Simulation summary

| Formula | Case | Method | Remark | Result |
|---|---|---|---|---|
| BPSG oxide with atomic ratios B/Si = 3/14 and P/Si = 2/14 (simulation cell Si₂₈B₆P₄O₇₅) | reaction P-O + HBr → P-Br + H-O of one molecule with one P-O bond, at one 1.56 Å bond picked as typical, with the attacked P bonded to 4 O, and the leaving O to 1 P and 1 Si at an angle of 143° to the bond, with the molecule beside it, before it reacts | r²SCAN+rVV10 | the glass is a bond-switching model | r(P_attacked–O_leaving) 1.57 Å; distance from the molecule-derived Br to the attacked P site 4.66 Å; distance between the attacking molecule's bromine and the transferring hydrogen 1.44 Å; distance between the leaving O and the transferred H 4.29 Å |
| P2O5-SiO2 glass with an atomic ratio Si:P of 8:1 (model composition Si₃₂P₄O₇₄) | reaction P-O + CH3OH → P-OCH3 + H-O of one molecule with one P-O bond, at one 1.59 Å bond picked for a low transition state, with the attacked P bonded to 4 O, and the leaving O to 1 P and 1 Si at an angle of 136° to the bond, in the product | r²SCAN+rVV10 | the glass is a bond-switching model | r(P_attacked–O_leaving) 3.03 Å; distance from the molecule-derived O to the attacked P site 1.56 Å; distance between the attacking molecule's oxygen and the transferring hydrogen 3.93 Å; distance between the leaving O and the transferred H 0.98 Å |